NaBiHf2O6 (Imm2), +1% uniaxial strain along [001]
functional: MACE-MPA-0 (machine-learned potential)
strain energy: 0.676 meV per atom
uniaxial stress (tension positive): 1.606 GPa

BaPb3O4 (I4mm), +0.75% uniaxial strain along [100]
functional: GGA-PBEsol
strain energy: 0.285 meV per atom
uniaxial stress (tension positive): 0.600 GPa